First-principles data

K2AgOBr (space group P4/mmm, No. 123) by GAM => average electron effective mass 0.33 m₀